DFT results

1. low-cristobalite SiO2(101) (single-silanol coverage: 4.9 nm⁻²), band of the Si-O stretch of OH bonded to Si (mixed with the bend of OH bonded to Si; motion of the slab's own bonds; 4 modes per cell) at the reacting site before the step O-H* + RuCp2 → O-Ru(C5H5)* + CpH, lateral cell size 1.6 nm²: rev-vdW-DF2 avg. bond length (stretching bonds) 1.644 Å
2. otherwise H-covered Si(110), band of the antisymmetric Si-H stretch of SiH3 bonded to Si (one mode per cell) at the reacting site before the step SiH3* → SiH* + H2(g) (at two bonded surface atoms (Si-SiH3 and Si-H)), 1.3 nm² cell: rev-vdW-DF2 avg. bond length (stretching bonds) 1.499 Å